{"compound": "GdMg7", "space_group": "Im-3m", "method": "DFT (PBE)", "net magnetization [μ_B/atom]": 0.99}